First-principles data

Compound  Space group  Theory  Remark  ΔHf [eV atom⁻¹]
AlB2-type YB2  -  DFT-PBEsol  -  -0.63
Cu1 Ga1 S1 Te1  No. 39  PET-OMat-S (machine-learned potential)  -  -0.35
Nb2 O10 Ta1 V1  No. 99  PW91  doubtful: it includes the strain energy of another functional's geometry  -2.53
Al7 Ga1 N8  No. 123  DFT-PBEsol  -  -1.25
LiInBr2  P4/mmm  LAK  doubtful: it includes the strain energy of another functional's geometry  -1.22
Pt1 W1  No. 129  DFT-PBEsol  doubtful: it includes the strain energy of another functional's geometry  -0.20
Mg1 O4 Zn3  No. 8  DFT (LDA)  doubtful: it includes the strain energy of another functional's geometry  -2.00
Ir2 Pd1 Pt1 Si4  No. 6  DFT (r2SCAN)  doubtful: it includes the strain energy of another functional's geometry  -0.72
Co1 Cr1 Ge2  No. 4  PET-OMat-S (machine-learned potential)  -  -0.08
Zr4Nb2C3N3  P3m1  DFT-PBEsol  -  -1.32
Ag1 Hg1 O1  No. 123  SevenNet-0 (machine-learned potential)  -  0.02
K1 Te2 V1  No. 160  DFT-PBEsol  -  -0.55
Co1 H3 Ru1  No. 63  DFT-PBE  -  0.23
Ba3 Mn2 Se8  No. 166  DFT-PBEsol  -  -1.03
Ca2NbPbO6  P4/mmm  DFT-PBEsol  -  -2.21
Hf1 W4 Zr1  No. 216  PET-OMat-S (machine-learned potential)  -  -0.14
AuInSe2  P3m1  DFT-PBEsol  -  -0.21
Ge3 Pb1 Ru4  No. 146  DFT (r2SCAN)  doubtful: it includes the strain energy of another functional's geometry  -0.02
Ge1 Pt1 Ru1 Si1  No. 31  LAK  doubtful: it includes the strain energy of another functional's geometry  -0.52
Li2Sc2SiGe3O12  P1  MACE-MPA-0 (machine-learned potential)  -  -2.56
zircon-type CeVO4  -  revPBE  doubtful: it includes the strain energy of another functional's geometry  -2.80
Zr3TiS8  I-42m  DFT-PBE  doubtful: it includes the strain energy of another functional's geometry  -1.29
La3 O7 Ta1  No. 20  DFT (r2SCAN)  doubtful: it includes the strain energy of another functional's geometry  -3.70
C1 P1 Ta2  No. 194  DFT-PBEsol  -  -0.85